At the optB88-vdW//rev-vdW-DF2 level, ring-C5 adsorbed on Ru(10-15) (ring-C5: a ring of bare carbon atoms) (remark: the same calculation in rev-vdW-DF2 missed its lab check) shows a formation energy ΔE_f with respect to gaseous CH4 and H2 of 8.73 eV.
At the RPBE//rev-vdW-DF2 level, the MoO(N(CH3)2) adsorbate on Mo(321) (remark: the same calculation in rev-vdW-DF2 missed its lab check) shows an E_form (ref. Mo(s), CH4(g), NH3(g), H2O(g), H2(g)) of 0.65 eV.